* NiIn$_{2}$ intermetallic [Fddd], slab: large: DFT (r2SCAN) (remark: +1.02 eV on another face) adsorption energy of H less that of S by r2SCAN 1.22 eV